First-principles data

* Sn7Ge9 (space group P3m1), neutral Sn vacancy (VSn) (site 7 of 7), 48-atom cell, Ge-rich: LDA (remark: doubtful: it includes the strain energy of another functional's geometry) formation energy 2.47 eV
* Ba6PdAu2Ag (space group R3), neutral Ba vacancy (VBa) (site 2 of 2), 30-atom cell, from the pure elements: PBEsol formation energy 1.46 eV
* BaBiBO4 (space group P-1), neutral O vacancy (VO) (site 1 of 3), 28-atom cell, from the pure elements: PBEsol formation energy 5.52 eV
* Cs4Ag2PBi (space group Amm2), neutral Cs interstitial, 32-atom cell, from the pure elements: SCAN+rVV10 (remark: doubtful: it includes the strain energy of another functional's geometry) formation energy 1.66 eV